First-principles data

ordered Cd0.5Zn0.5Te (R3m) | PW91 | volume 33.5 Å³ per atom